- SiO2 on fully strained Si0.5Ge0.5(001) (a∥ = a_Si), Si dangling bond (backed by two Si and one Ge, a centre of the Pb family) near the interface, 0.9 Å into the Si0.5Ge0.5 from interface 1, total charge 0, reaction: Si-H + H′2 → Si-H′ + HH′: RPBE + transition-state theory with a kT/h prefactor (remark: one path at one site in one model; the products have a lower arrangement; the same calculation in HSE06 missed its lab check) log10(k_reverse [s⁻¹]) at 125 °C, incl. ZPE -15.2, log10(k_reverse [s⁻¹]) at 400 °C, incl. ZPE -3.5
- a regular Si-Si bond near the interface of SiO2 on Si(001) (model 3), 1.6 Å into the Si from interface 1, total charge 0, reaction: Si-Si + H2S → Si-SH + H-Si: r2SCAN + transition-state theory with a kT/h prefactor (remark: one path at one site in one model; an end point may not be fully relaxed; more than one step, with one saddle converged; the products have a lower arrangement; not checked against measurements) log10(k_reverse [s⁻¹]) at 125 °C, incl. ZPE 0.7, log10(k_reverse [s⁻¹]) at 400 °C, incl. ZPE 5.9